{"compound": "LaYGa2", "space_group": "P4/mmm, #123", "method": "WC", "volume [Å³ per atom]": 23.9}
{"compound": "NiPt2Cu", "space_group": "Pmmm, #47", "method": "GGA-PBEsol", "magnetic moment [μB per atom]": 0.33}
{"compound": "ordered Cd0.25Zn0.75S", "space_group": "R3m, #160", "method": "Stillinger-Weber (force field)", "volume [Å³ per atom]": 21.0}
{"compound": "MgCd2ZnTe4", "space_group": "Cm, #8", "method": "LDA", "hole mass (harmonic mean over directions) [m_e]": 0.292, "shear modulus (Hill average) [GPa]": 13.15, "Young's modulus (Hill average) [GPa]": 36.25, "highest zone-centre vibration of the computed cell [cm⁻¹]": 284.6, "Poisson's ratio (Hill average)": 0.378, "longitudinal speed of sound in a polycrystal [km/s]": 3.488}
{"compound": "KLiO", "space_group": "P4/nmm, #129", "method": "GGA-PBEsol", "elastic constant C33 [GPa]": 36.58, "elastic constant C44 [GPa]": 27.41, "Poisson's ratio (Hill average)": 0.227, "longitudinal speed of sound in a polycrystal [km/s]": 5.316, "transverse speed of sound in a polycrystal [km/s]": 3.159, "elastic Debye temperature [K]": 444.7}
{"compound": "TaNbMoP3", "space_group": "R3", "method": "HSE", "density of states within about 0.2 eV of the Fermi level [states/eV per atom]": 0.357}
{"compound": "GaBP2", "space_group": "P3m1", "method": "PET-OMAD-S (machine-learned potential)", "elastic constant C44 [GPa]": 59.45, "Poisson's ratio (Hill average)": 0.243, "Vickers hardness (empirical estimate) [GPa]": 10.01, "longitudinal speed of sound in a polycrystal [km/s]": 7.156, "transverse speed of sound in a polycrystal [km/s]": 4.169, "elastic Debye temperature [K]": 552.0}
{"compound": "Ru4NiPdAl4", "space_group": "Amm2", "method": "r²SCAN+rVV10", "volume [Å³ per atom]": 13.2}